Computed values

barium strontium cadmium fluoride BaSrCdF6 (space group No. 44) by r2SCAN+rVV10 (remark: doubtful: it includes the strain energy of another functional's geometry) → formation energy from the elements -3.65 eV atom⁻¹
CuGe2P3 (space group Imm2) by DFT-PBEsol → average DOS within approximately ±0.2 eV of the Fermi level 0.083 states/eV per atom, arithmetic mean of the Voigt and Reuss shear moduli 51.75 GPa, VRH-averaged elastic modulus E 129.9 GPa, VRH Poisson's ratio 0.256, polycrystalline longitudinal sound velocity 5.986 km/s, shear sound speed (polycrystalline) 3.431 km/s
cobalt cadmium oxide CoCd3O4 (space group No. 47) by DFT-r2SCAN → formation energy from the elements -1.14 eV atom⁻¹
ordered Cd0.2Zn0.8O (space group No. 12), with the lattice vectors of MgZn4O5 by SCAN+rVV10 → calculated Eg (direct) 1.641 eV